Computed values

rev-vdW-DF2 run on Ru_W-V_S defect pair in a free-standing 2H-WS2 monolayer finished: stable charge state at midgap Fermi level = 0.00 e
rev-vdW-DF2 run on vanadium atom replacing one tungsten atom in a freestanding 2H-phase WSe2 monolayer biaxially stretched by 2% finished: stable charge state at midgap Fermi level = -1 e
rev-vdW-DF2 run on interstitial Si inside the layer in free-standing monolayer 2H-MoTe2 finished: stable charge state at midgap Fermi level = 0.00 e
r2SCAN+rVV10 run on interstitial atom of Ni sitting inside the free-standing GaSe monolayer finished: stable charge state at midgap Fermi level = 0.00 e
rev-vdW-DF2 run on Ru_Mo-V_S defect pair in a free-standing 2H-MoS2 monolayer finished: stable charge state at midgap Fermi level = 0.00 e
rev-vdW-DF2 run on Br_Se in free-standing monolayer InSe finished: stable charge state at midgap Fermi level = 1 e
rev-vdW-DF2 run on aluminum adatom on free-standing single-layer 1T-PtSe2 finished: stable charge state at midgap Fermi level = 0.00 e
r2SCAN+rVV10 run on Se adatom, S side, on free-standing monolayer Janus 2H-WSSe finished: stable charge state at midgap Fermi level = 0.00 e
HSE06 run on Si on P's site in free-standing monolayer phosphorene finished: stable charge state at midgap Fermi level = 0.00 e, highest accessible stable charge state q = 0.00 e, lowest stable charge state = -1 e
r2SCAN+rVV10 run on Cl_Bi in free-standing monolayer BiOCl finished: stable charge state at midgap Fermi level = -1 e